Computed values

WMoO6 (P21/m), N substituting for O (site 6 of 6), 4.17% N by optB88-vdW → calculated largest eigenvalue gap in the neighborhood of the Fermi level 0.411 eV, calculated E$_{LUMO}$ − E$_{HOMO}$ 0.216 eV
InW$_3$ (Fm-3m) by PET-OMat-S (machine-learned potential) → formation energy from the elements 0.60 eV/atom
YSc$_2$In$_2$N$_5$ (C2/m) by GGA-PBE → bulk modulus B 170 GPa
Li$_4$BaN$_2$(110) surface (I4$_1$/amd), slab thickness = 6.8 Å by GGA-PBEsol (remark: doubtful: the gap is so narrow that the bands may be crossed or inverted) → calculated bandgap 0.07 eV